Calculated properties

compound, space group, system, method, remark, result
amorphous HfO2 with 6.7 OH per nm², -, "reaction O-H* + HfCp(NMe2)3 → O-Hf(C5H5)(NMe2)2* + HNMe2 (HfCp(NMe2)3 = (cyclopentadienyl)tris(dimethylamido)hafnium) at a full inhibitor layer of butylamine (bound by BuNH2 + OH* → C4H10N* + H2O; 4.2 per nm²), 1.19 nm² cell", ωB97M-V//r²SCAN+rVV10, "not checked against measurements; a higher saddle may lie on the way; from a constrained structure, not a true saddle; one patch of a glass that a learned potential made; the true top may be higher", "TS energy relative to separated reactants 2.08 eV; transition-state energy relative to the adsorbed state 3.08 eV; shift of the transition-state energy by the inhibitor, inhibited less uninhibited surface, each at its best site 3.89 eV"
"S–Ba pair (neutral atoms, isolated)", -, lowest-lying electronic state obtained, scalar-relativistic r²SCAN, -, excitation energy from the lowest to the next electron configuration found at 1.1 Å 0.58 eV; excitation energy from the lowest to the next electron configuration found at 1.3 Å 0.67 eV; excitation energy from the lowest to the next electron configuration found at 1.4 Å 0.02 eV; excitation energy from the lowest to the next electron configuration found at 1.5 Å 0.46 eV; excitation energy from the lowest to the next electron configuration found at 1.6 Å 0.48 eV
the reaction CHCCHCCH* → CHCCH* + CHC* on Mo(110), -, -, r²SCAN+rVV10//rev-vdW-DF2, not checked against measurements, energy of reaction with all species adsorbed separately -0.46 eV
Ru(EtCp)(dmpd) adsorbed on Ru(10-15) precovered with 11.8 H per nm², -, "1.69 nm² cell, dmpd: 2,4-dimethylpentadienyl", rev-vdW-DF2, -, "minimum Ru(ads)-Ru(surf) bond distance 2.73 Å; d(C_ads–Ru_surf), shortest 2.15 Å; longest C-C bond length in the adsorbate 1.53 Å; longest Ru-C bond length in the adsorbate 2.31 Å"
amorphous form of InGaZnO4, -, "O atom (neighbours Ga at 1.84 Å (which has 4 O), Ga at 1.84 Å (4 O), Zn at 2.03 Å (4 O); 3.77 Å from the defect) at an O vacancy (charge 0; the missing O was bonded to 1 In and 2 Ga; nearest metals Ga at 1.9 Å, In at 2.2 Å, Ga at 3.0 Å, In at 3.0 Å and Zn at 3.5 Å), spectrum broadened by 1 eV, photon energies calibrated using the experimental ZnO peak", r²SCAN with a full core hole, not checked against measurements; a learned potential made the glass; includes a lasting rearrangement of the glass, "X-ray absorption cross-section σ at O K-edge peak 1 of 4 1.09 Mb; oxygen K-edge photoabsorption cross section at peak 2 of 4 1.04 Mb; absolute height of the 3rd of 4 oxygen K-edge absorption peaks 0.63 Mb; σ_peak (O K-edge, peak 4 of 4) 0.40 Mb"
wurtzite GaN, P63mc, "O on N's site next to a vacancy of N, in its lowest form at each charge", DD-r²SCAN, not checked against measurements, "V_rel (q = +1, EF = VBM) -1.2 Å3; Ω_rel for q = +1 with EF at the conduction-band minimum 4.9 Å3; rate of change of the formation energy with equibiaxial tensile strain in (001), charge +1, Fermi level at the top of the valence band 15 meV/%; strain sensitivity of the defect formation energy under [100] uniaxial tensile stress, signed minimum over orientations (q = +1, Fermi level at VBM) -13 meV/%; max. dE_f/dε over orientations (uniaxial stress ∥ [100], tensile ε > 0, q = +1, EF = E_VBM) 42 meV/%"
clean (0001)-oriented α-Al2O3 surface, -, "Si atom (in Cl3Si; bonded to 3 Cl, and to O of the surface) of reacted SiCl4 (split into Cl3Si (on Al and O) and Cl (on Al)), surface concentration Γ = 0.73 nm⁻²", r²SCAN ΔSCF on r²SCAN+rVV10 geometries, not checked against measurements; other products may be lower, "Si 2p3/2 binding energy shift relative to Si bonded to 4 Cl in gas-phase SiCl4 -1.29 eV; initial-state contribution to the Si 2p3/2 core-level shift relative to Si bonded to 4 Cl in gas-phase SiCl4 -0.43 eV; Si 2p3/2 BE shift due to final-state effects, referenced to Si with 4 bonded Cl neighbors in SiCl4 vapor -0.86 eV"
one Cs atom on a substrate-free 1H-NbS2 single layer with an isolated S vacancy in the upper atomic plane of S, -, -, RPBE on rev-vdW-DF2 geometries, the same calculation in r2SCAN+rVV10 missed its lab check; a site away from the opening is lower, "binding energy at the most stable site, relative to the free atom (positive = bound) 3.05 eV; energy of the lowest-energy site referenced to the adatom on the pristine sheet 0.26 eV"